Simulation summary

Q: What does WC give for orthorhombic Ni3Pd2Co(010) surface (Amm2, No. 38) (t_film = 7.5 Å)?
A: The work function is 4.73 eV.